{"formula": "cesium hexafluororhenate(IV) (Cs2ReF6)", "sg": "No. 164", "case": "biaxially strained by -0.75% in the (0001) plane", "xc": "HSE06 hybrid DFT", "largest on-site spin moment [μ_B]": 1.552}
{"formula": "As1 Au2 K1 O4", "sg": "No. 23", "xc": "MACE-MPA-0 (machine-learned potential)", "ΔEf [eV atom⁻¹]": -1.0}
{"formula": "Ni-Ir-Cu compound NiIr2Cu3", "sg": "No. 47", "xc": "SevenNet-l3i5 (machine-learned potential)", "polycrystalline shear modulus in the Voigt-Reuss-Hill approximation [GPa]": 64.70, "Young's modulus (Voigt–Reuss–Hill average) [GPa]": 173.8, "Poisson's ratio from the Hill-averaged bulk and shear moduli": 0.344, "polycrystalline longitudinal sound velocity [km s⁻¹]": 4.462, "speed of sound (shear waves, polycrystal) [km s⁻¹]": 2.179, "Debye characteristic temperature from elastic data [K]": 310.9}
{"formula": "ScRhPtSn", "sg": "I-4m2", "case": "+3% biaxial strain in the (110) plane", "xc": "MVS", "density of states within about 0.2 eV of the Fermi energy [states/eV per atom]": 0.418, "mean Fermi speed [10⁵ m/s]": 2.818}
{"formula": "ruthenium silicide (Ru11Si5)", "sg": "No. 221", "xc": "r2SCAN meta-GGA", "remark": "doubtful: the cell is unstable against strain in DFT", "polycrystalline shear modulus in the Voigt-Reuss-Hill approximation [GPa]": 67.13, "Young's modulus (Voigt–Reuss–Hill average) [GPa]": 186.2, "C11 [GPa]": 312.0, "C12 [GPa]": 257.0, "C44 [GPa]": 120.1, "Poisson's ratio from the Hill-averaged bulk and shear moduli": 0.387}
{"formula": "As1 Bi1 Se2 Te1", "sg": "No. 166", "xc": "r2SCAN+D3(BJ)", "ΔEf [eV atom⁻¹]": -0.2}
{"formula": "ZrCo4Al5", "sg": "P4/mmm", "xc": "OFR2", "ΔEf [eV atom⁻¹]": -0.6}
{"formula": "Cr-Nb compound CrNb4", "sg": "No. 12", "xc": "r2SCAN meta-GGA", "density of states within about 0.2 eV of the Fermi energy [states/eV per atom]": 1.129}
{"formula": "lanthanum silver oxide (LaAgO)", "sg": "No. 129", "xc": "DFT (PBEsol)", "calculated bandgap energy [eV]": 0.0}
{"formula": "Ca-Pt-Sn compound Ca5Pt2Sn", "sg": "No. 140", "case": "cell parameters taken from Sr5Pt2Sn", "xc": "r2SCAN meta-GGA", "C33 [GPa]": 31.22, "C44 [GPa]": 12.81, "Poisson's ratio from the Hill-averaged bulk and shear moduli": 0.212, "polycrystalline longitudinal sound velocity [km s⁻¹]": 2.803, "speed of sound (shear waves, polycrystal) [km s⁻¹]": 1.694, "Debye characteristic temperature from elastic data [K]": 174.4}
{"formula": "strontium hafnium oxide (Sr2HfO4)", "sg": "No. 139", "case": "at 15 GPa", "xc": "DFT (PBEsol)", "C33 [GPa]": 353.2, "C44 [GPa]": 60.57, "Poisson's ratio from the Hill-averaged bulk and shear moduli": 0.304, "polycrystalline longitudinal sound velocity [km s⁻¹]": 6.582, "speed of sound (shear waves, polycrystal) [km s⁻¹]": 3.491, "Debye characteristic temperature from elastic data [K]": 485.3}
{"formula": "barium copper tin fluoride (BaCuSnF6)", "sg": "No. 5", "xc": "r2SCAN meta-GGA", "total magnetic moment per atom [μB/atom]": 0.1}
{"formula": "As1 Ga2 In2 Sb3", "sg": "No. 166", "xc": "HSE12s", "mean atomic volume [Å3/atom]": 25}
{"formula": "Ga1 N1 O1 Zn1", "sg": "No. 29", "case": "+1.5% axial strain in the [100] direction", "xc": "r2SCAN meta-GGA", "effective mass of electrons [m_0]": 0.18}
{"formula": "lutetium carbide (Lu3C2)", "sg": "No. 164", "xc": "DFT (PBEsol)", "mean atomic volume [Å3/atom]": 18}
{"formula": "B1 C1 Cr4", "sg": "No. 97", "case": "biaxially strained by +0.8% in the (001) plane", "xc": "LDA (VWN)", "density of states within about 0.2 eV of the Fermi energy [states/eV per atom]": 0.874}